DFT results

| Crystal | Space group | experiment | Theory | Result |
|---|---|---|---|---|
| Ca$_2$LaAu | Pmn2$_1$ | - | r2SCAN meta-GGA | magnetic moment 0.10 Bohr magnetons per atom |
| Ti$_3$Ni$_4$ | R-3 | - | DFT (PBE) | magnetic moment 0.00 Bohr magnetons per atom |
| CaBrCl | P2$_1$/c | - | DFT (PBE) | theoretical E$_{gap}$ 4.77 eV |
| NaLa$_2$Cu$_3$P$_3$ | P6$_3$/mmc | - | r2SCAN meta-GGA | calculated density 5.56 g/cm3; formation energy with respect to competing phases 31 meV per atom; cohesive energy per atom 4.35 eV per atom; N(E$_F$) 0.43 per eV per atom |
| Na$_2$PdO$_3$ | C2/m | - | HSE06+D3 | formation energy -1.15 eV per atom |
| Cu2O(SO4) | Fddd | Cu2O(SO4) (dolerophanite, C2/m): density = 4.171 g/cm³ (298 K, X-ray diffraction) | r2SCAN meta-GGA | calculated density 4.47 g/cm3; formation energy with respect to competing phases 42 meV per atom; cohesive energy per atom 4.18 eV per atom |
| Ac$_2$NiPdO$_6$ | P2$_1$/c | - | r²SCAN+U | maximum local magnetic moment 1.61 Bohr magnetons; net magnetization 0.00 T; min(E$_{non}$-FM) − E$_{FM}$ -37 meV per magnetic atom |
| Nb$_2$WOs$_5$ | Cmmm | - | r2SCAN meta-GGA | formation energy -0.08 eV per atom |
| Ba$_2$FeUO$_6$ | Fm-3m | - | DFT (PBE) | formation energy -2.68 eV per atom |
| Fe12ZnN4 | Im-3 | - | r2SCAN meta-GGA | volume 10.9 A^3/atom |
| NiZnGe | F-43m | - | r2SCAN meta-GGA | magnetic moment 0.00 Bohr magnetons per atom |
| BaNiSi$_2$O$_6$ | I4/mmm | - | r²SCAN+U | formation energy -2.79 eV per atom |